Computed values

formula  space group  system  theory  remark  result
indium gallium oxide (amorphous, 1 In per 1 Ga)  -  Ga atom (bonded to 4 O; to 5 O without the defect; 2.53 Å from the defect) at an O vacancy with one H 4.3 Å away (charge -1; as H on metal; the missing O was bonded to 1 In and 2 Ga; the metals nearest to the vacant site are Ga at 1.6 Å, Ga at 1.7 Å, In at 1.8 Å, Ga at 2.7 Å and Ga at 4.2 Å)  r²SCAN  such values missed their lab check; a learned potential made the glass; metals trap two of the electrons, and in HSE06 such forms are almost never as stable as charge +1  C_Q (e²qQ/h) of ⁷¹Ga -19.7 MHz; quadrupole asymmetry parameter η 0.61
cubic Y2O3  -  pair made of nitrogen at the oxygen position and a vacancy on the oxygen sublattice, q = 0, point group C1  r²SCAN  -  ⟨d(N–Y)⟩ over 4 Y neighbors of the defect N 2.250 Å; total spin moment m_spin 1 μ_B
a single Fe adatom at a close-packed step of Au(100)  -  -  transition-state theory on r2SCAN+rVV10  this method missed its lab check on barriers  hop frequency per pathway on the terrace at 25 °C 0.0013 s⁻¹; hop frequency per pathway on the terrace at 100 °C 1.7 s⁻¹; hop frequency per pathway on the terrace at 250 °C 6400 s⁻¹; hop frequency per pathway on the terrace at 400 °C 610000 s⁻¹
trimethylsilylated α-cristobalite SiO2(101) (2.4 OSiMe3/nm², 2.4 OH/nm²)  -  Sn atom (in a molecule with no bond to the surface; bonded to 4 N) of intact adsorbed Sn(NMe2)4, adsorbed at a surface density of 0.61 × 10¹⁴ per cm²  r2SCAN+rVV10  one of several forms of this termination; at best metastable, as a reacted form is lower  shortest Sn–N bond 2.03 Å; distance from Sn to its farthest bonded N neighbor 2.08 Å; z − z(top heavy atom of the adsorbate-free surface) 0.7 Å
perovskite SrHfO3 supercell of 8 formula units with 1 Hf replaced by W and 1 Sr removed  -  zero-stress geometry in P1, lowest-energy atomic arrangement found, axes chosen so that apc ≤ bpc ≤ cpc  GGA-PBEsol  not checked against measurements; the cell is polar, so this may be a frozen ferroelectric's response; includes local shifts around the defects  ionic polarization calculated from formal charges 5.9 μC cm⁻²
gaseous Re(NMe2)  -  name: (dimethylamido)rhenium  G0W0@ωB97X-D3(BJ)//ωB97X-D3(BJ)  not checked against measurements  ionisation energy of occupied level 7, counted from the highest, degenerate levels grouped 12.2 eV; ionisation energy of occupied level 8, counted from the highest, degenerate levels grouped 12.5 eV; ionisation energy of occupied level 9, counted from the highest, degenerate levels grouped 13.4 eV; ionisation energy of occupied level 10, counted from the highest, degenerate levels grouped 14.1 eV; ionisation energy of occupied level 11, counted from the highest, degenerate levels grouped 15.4 eV; ionisation energy of occupied level 12, counted from the highest, degenerate levels grouped 15.7 eV
Nb on Ti's site in amorphous Ti47N33O20  -  mean over sites  r²SCAN  a learned potential made the glass  net atomic charge of Nb from Bader analysis 1.64 e; volume of the Bader basin of Nb 12.3 Å³; local magnetic moment of Nb 0 μ_B; separation of the niobium atom from its closest neighbor 2.09 Å
B2 Zr1  P6/mmm  (10-10)-oriented surface, AlB2 prototype, asymmetric slab 16.5 Å thick, relaxed (1×1) cell, interplanar gap at the cut 0.91 Å, B and Zr terminations, B site 2.43 Å beneath the outermost atom of the B-terminated surface  r²SCAN  r2SCAN probably overstates the clean faces' magnetism  atomic displacement along the outward surface normal from the bulk-truncated position 0.00 Å; in-plane displacement from the bulk position 0.00 Å; net Bader charge -0.84 e; nearest-neighbour B-B distance 1.826 Å
Se-doped AlP (F-43m, 3.8×10²⁰ cm⁻³, 1.56% of P sites substituted)  -  periodically repeated neutral dopants, lattice constants fixed at the undoped r2SCAN values, no SOC  LAK on r2SCAN geometries  not checked against measurements  εF − εc for rigid undoped-host bands at matched electron concentration 0.214 eV; rigid-band density of states at the Fermi level of the undoped host at the same electron concentration 2.9e+21 per eV per cm³
zincblende SiGe  F-43m  niobium at the silicon position, an ordered alloy, charge 0, spin 1/2, about D2d symmetry, nucleus: Si with 4 Ge at 2.39 to 2.40 Å, 3.97 Å from the atom with the most spin, mean of 8 alike  r2SCAN on HSE06 geometries  the isotropic part lacks core polarization  Si-29 contact hyperfine constant -31.3 MHz; ²⁹Si dipolar hyperfine coupling T (A∥ = a_iso + 2T) -1.26 MHz
gallium zinc oxide (amorphous, 2 Ga per 1 Zn)  -  Ga atom (bonded to 4 O at 1.85 to 1.91 Å), non-defective cell, melt-quench realization 7  r2SCAN with semicore states  such values missed their lab check; a learned potential made the glass  C_Q (e²qQ/h) of ⁷¹Ga -14.2 MHz
indium zinc oxide (amorphous, 1 In per 3 Zn)  -  Zn atom (bonded to 4 O at 1.92 to 2.00 Å), non-defective cell, melt-quench realization 6  LAK on r2SCAN geometries  such values missed their lab check; a learned potential made the glass  ⁶⁷Zn NQCC (C_Q) -16.3 MHz
Pca2_1 HfO2 (011) slab in vacuum (8 cation layers)  -  polar axis [001], O → N on the + face and O → F on the − face, 1 each per 37 Å²  PBEsol on r2SCAN+rVV10 geometries  not checked against measurements; the bare film is only metastable  energy change from the bare film (per pair of charges put on the faces, taking up HF and NH3 and giving off H2O, negative if favorable) -0.117 eV
TiN(111) with NH adsorbed at 100% of the lattice positions that the next N atoms would occupy  -  Mg atom (in C5H5Mg; bonded to 5 C, and to 3 N of the surface) of the adsorbed product of the step N-H* + MgCp2 → N-Mg(C5H5)* + CpH, adsorbed at a surface density of 1.08 × 10¹⁴ per cm²  r2SCAN ΔSCF on r2SCAN+rVV10 geometries  not checked against measurements; an idealized termination; the product may have lower forms  core-level Mg 2p3/2 binding-energy shift (relative to Mg bonded to 10 C in gaseous MgCp2, after adding the adsorbate-free surface's work function) -3.73 eV; initial-state part of the Mg 2p3/2 shift (relative to Mg bonded to 10 C in gaseous MgCp2, after adding the adsorbate-free surface's work function) -1.84 eV; final-state (screening) part of the Mg 2p3/2 shift (relative to Mg bonded to 10 C in gaseous MgCp2, after adding the adsorbate-free surface's work function) -1.89 eV
amorphous In-Ga-Zn-O (In:Ga:Zn = 3:1:1)  -  In atom (bonded to 5 O; 3.80 Å from the defect) at an O vacancy holding one H (charge -1; as H on metal; the missing O was bonded to 2 In and 2 Zn; nearest metals Zn at 1.8 Å, Zn at 1.9 Å, In at 2.1 Å, In at 2.6 Å and Zn at 3.7 Å)  HSE06 on r2SCAN geometries  such values missed their lab check, which had only other elements; a learned potential made the glass; it may ionize in a larger cell; metals trap two of the electrons, and in HSE06 such forms are almost never as stable as charge +1  C_Q(¹¹⁵In) 125 MHz
adsorbed atomic nitrogen on the pristine β-Si3N4(10-10) surface  -  adsorbate surface density 0.76 × 10¹⁸ m⁻²  r2SCAN+rVV10  a bond of the surface opens  adsorbate charge state from Bader charge analysis (net charge, electron gain negative) -1.71 e; adsorption-induced vacuum level shift -0.25 eV; modulus of the adsorbate's Hirshfeld-projected spin magnetic moment 0.67 μ_B
interstitial H in non-crystalline In-La oxide of metal ratio In:La = 5:1  -  averaged over sites  HISS + transition-state theory with r2SCAN prefactors  a learned potential made the glass; not checked against measurements; a larger cell would probably lower r2SCAN's barrier at some sites  log₁₀ Γ (Γ in s⁻¹), minimum-barrier hop from metal-bonded H to hydroxyl, charge -1, T = 100 °C -3.2; log₁₀ Γ (Γ in s⁻¹), minimum-barrier hop from metal-bonded H to hydroxyl, charge -1, T = 250 °C 1.4; log₁₀ Γ (Γ in s⁻¹), minimum-barrier hop from metal-bonded H to hydroxyl, charge -1, T = 400 °C 4.0
the aqueous cleavage of the Si-Ge bond of SiH2(GeH3)-GeH3 (a cluster model of SiGe) by water  -  2 further explicit waters, in pure water, direct path with no adduct  LC-ωPBE-D3(BJ)/SMD//B3LYP-D4  this method missed its lab check; in ωB97M-V/SMD it lies below a neighboring minimum, so is no barrier from that side  Gibbs free energy of TS2 (2 H transfers) relative to the separated reactants at 25 °C 115.9 kJ/mol
amorphous InGaZnO4 (cooled at 3 K/ps)  -  O atom (bonded to 1 In, 1 Ga and 1 Zn; 2.82 Å from the defect) at an O vacancy holding one H (charge -1; as H on metal; the missing O was bonded to 1 In, 1 Ga and 1 Zn; nearest metals Zn at 1.7 Å, In at 2.0 Å, Ga at 2.6 Å, Ga at 3.4 Å and Ga at 3.6 Å)  LAK on r2SCAN geometries  such values missed their lab check; a learned potential made the glass; metals trap two of the electrons, and in HSE06 such forms are almost never as stable as charge +1  C_Q(¹⁷O) 3.61 MHz
the reaction Rh(EtCp)(cod)* → Rh(EtCp)* + cod* on Rh(111) precovered with 5.7 NH per nm²  -  1.57 nm² cell, cod: 1,5-cyclooctadiene  harmonic transition-state theory on rev-vdW-DF2  this method missed its lab check on clean surfaces' barriers; the barrier may be too high, as the path starts above the reactants' lowest state; DFT didn't follow the whole path; may be too fast, as any rise to the separated fragments isn't counted  log10 of the forward rate coefficient in s⁻¹ at 200 °C -14.5; log10 of the forward rate coefficient in s⁻¹ at 300 °C -9.6; log10 of the forward rate coefficient in s⁻¹ at 400 °C -6.2; decadic logarithm of the reactive sticking coefficient at 300 °C in the absence of blocking by the layer -19.6
near-interface V_Si in the ZrO2/SiO2/Si(001) gate stack  -  in Si, 7.2 Å from interface 1 (upper Si(001) face in contact with SiO2), site coordinated by 4 Si  HSE  one site in one model; the defect moves or rebonds away from this site; not converged with the cell's size; this method missed its lab check  thermodynamic transition level ε(-1/-2) relative to the Si valence band maximum 0.94 eV; depth of the (-1/-2) transition level below the Si conduction band edge 0.19 eV; -1/-2 trap level above the valence band edge of amorphous SiO2 4.92 eV; (-1/-2) charge transition level below the CBM of amorphous SiO2 2.55 eV; -1/-2 trap level above the valence band edge of amorphous ZrO2 4.05 eV; (-1/-2) charge transition level below the CBM of amorphous ZrO2 1.02 eV
amorphous LaAlO3  -  one He atom, at one cell's lowest site, centred 2.38 Å from the nearest atom of the undisturbed glass, closest contact He to O 2.55 Å  r2SCAN+rVV10  not checked against measurements; a learned potential made the glass  incorporation energy relative to the isolated gas species (negative if bound) 0.17 eV; ΔZPE of dissolution 0.04 eV
a-In2O3  -  O atom (bonded to 3 In; 3.58 Å from the defect) at an O vacancy (charge 0; the missing O was bonded to 4 In; nearest metals In at 1.8 Å, In at 1.9 Å, In at 2.2 Å, In at 2.9 Å and In at 3.5 Å)  r²SCAN  such values missed their lab check; a learned potential made the glass; it may ionize in a larger cell  C_Q(¹⁷O) 5.15 MHz; quadrupole asymmetry parameter η 0.28
reaction RuF5* + AlH3* → AlH3F* + RuF4* on the Al/Ru-terminated RuAl(110) surface  -  -  r2SCAN+rVV10//rev-vdW-DF2  the same calculation in rev-vdW-DF2 missed its lab check; a lower minimum lies just before the saddle; the slab's lower magnetic state isn't used; the top lies below the separated reactants or products  ETS − EIS, with the reactants adsorbed separately as the initial state -0.13 eV